[r2SCAN] Ca5Te3SSe in Cm, on the lattice of Sr5Te3SSe (remark: without LO-TO splitting): top zone-centre optical mode = 202 cm^-1